First-principles data

When ordered Ta2Se0.5S0.5 (Imma) is calculated with mBEEF (remark: doubtful: it includes the strain energy of another functional's geometry), the mixing enthalpy with respect to P4/nmm Ta2Se and P4/nmm Ta2S is -5.814 meV atom⁻¹.